Computed values

We ran r2SCAN on the Mössbauer hyperfine parameters of 193Ir in YTiIr₂Ga (space group I4̄m2) and found that its isomer shift against Ir metal (Ir) is 1.92 mm/s. We ran r2SCAN on the Mössbauer hyperfine parameters of 193Ir in IrO₃ (iridium trioxide) (space group P6₃22) and found that its isomer shift against Ir metal (Ir) is 0.59 mm/s. When the 193Ir Mössbauer spectrum of Sc6IrPt5 (space group Cmmm) is calculated with r2SCAN, the isomer shift against Ir metal (Ir) is 1.64 mm/s. When the 193Ir Mössbauer spectrum of Sc3Co2IrSn3 (space group P-62m) is calculated with r2SCAN, the isomer shift against Ir metal (Ir) is 0.31 mm/s. We ran r2SCAN on the Mössbauer hyperfine parameters of 193Ir in IrB (iridium monoboride) (space group P6̄m2) and found that its isomer shift against Ir metal (Ir) is -0.12 mm/s. When the Mössbauer hyperfine parameters of 193Ir in Y₂Ni₃IrSi₄ (space group P4̄m2) is calculated with r2SCAN, the isomer shift against Ir metal (Ir) is 0.46 mm/s. When the Mössbauer hyperfine parameters of 193Ir in VCo₂Ir (space group P4/mmm) is calculated with r2SCAN, the isomer shift against Ir metal (Ir) is 1.54 mm/s. When the Mössbauer hyperfine parameters of 193Ir in La₉Rh₄Ir₂ (space group P3̄c1) is calculated with r2SCAN, the isomer shift against Ir metal (Ir) is 3.40 mm/s.